ordered CaCuSb0.5As0.5 (P-6m2) by HISS (remark: doubtful) -> calculated electronic band gap 0.6 eV